Computed values

A K dopant on a Ba site in cubic perovskite BaMoO$_{3}$ (dopant: K, 25%) was studied in PBEsol+DMFT, where its long-time d-shell moment in the paramagnet (maximum over sites) equals 0.374 μB and its largest instantaneous d-electron local moment equals 1.728 μB. Within PBEsol+DMFT, NbWCrN$_{3}$ in Cm, monoclinic is found to have a long-time d-shell moment in the paramagnet (maximum over sites) of 3.342 μB and a largest instantaneous d-electron local moment of 3.542 μB. Co$_{5}$Ir$_{7}$ in Cmmm, orthorhombic was studied in PBEsol+DMFT, where its long-time d-shell moment in the paramagnet (maximum over sites) equals 0.618 μB, its largest instantaneous d-electron local moment equals 1.589 μB and its quasiparticle mass enhancement factor m*/m$_{b}$ equals 1.562. Within PBEsol+DMFT, a MnFe$_{4}$(0 0 1) slab in I4/mmm, tetragonal (film thickness 7.0 Å) is found to have a long-time d-shell moment in the paramagnet (maximum over sites) of 2.605 μB and a largest instantaneous d-electron local moment of 2.807 μB. Within PBEsol+DMFT, a TiIrO$_{4}$(1 1 0) slab in I4$_{1}$md, tetragonal (film thickness 6.9 Å) is found to have a long-time d-shell moment in the paramagnet (maximum over sites) of 0.030 μB, a largest instantaneous d-electron local moment of 1.168 μB and a quasiparticle mass enhancement factor m*/m$_{b}$ of 1.000. MnCoNi2 in I4/mmm was studied in PBEsol+DMFT, where its long-time d-shell moment in the paramagnet (maximum over sites) equals 2.939 μB and its largest instantaneous d-electron local moment equals 3.266 μB. A Ni dopant on a Co site in Fe$_{5}$Co in P4/mmm, tetragonal (1 out of 4) was studied in PBEsol+DMFT, where its long-time d-shell moment in the paramagnet (maximum over sites) equals 2.046 μB and its largest instantaneous d-electron local moment equals 2.472 μB. Within PBEsol+DMFT, a Mn dopant on a Ti site (site 1 of 2) in Zr$_{2}$Ti$_{4}$CrN$_{7}$ in I4/mmm, tetragonal (dopant: Mn, 25%) (remark: not the ground state) is found to have a long-time d-shell moment in the paramagnet (maximum over sites) of 4.409 μB and a largest instantaneous d-electron local moment of 4.484 μB. Within PBEsol+DMFT, K$_{2}$H$_{2}$VOF$_{5}$ in C2/c, monoclinic is found to have a long-time d-shell moment in the paramagnet (maximum over sites) of 1.969 μB and a largest instantaneous d-electron local moment of 2.093 μB. Within PBEsol+DMFT, a Li dopant on a Cu site (site 1 of 2) in Y-124 (Ba$_{2}$YCu$_{4}$O$_{8}$) (dopant: Li, 25%) is found to have a long-time d-shell moment in the paramagnet (maximum over sites) of 0.370 μB and a largest instantaneous d-electron local moment of 0.948 μB. Within PBEsol+DMFT, an AgNi$_{2}$GaF$_{8}$(0 1 0) slab in Cmmm, orthorhombic (film thickness 10.1 Å) is found to have a long-time d-shell moment in the paramagnet (maximum over sites) of 1.943 μB and a largest instantaneous d-electron local moment of 1.958 μB. Within PBEsol+DMFT, Mn substituting for Co in CaCo2BP in I4mm (1 in 10) is found to have a long-time d-shell moment in the paramagnet (maximum over sites) of 0.391 μB and a largest instantaneous d-electron local moment of 1.903 μB.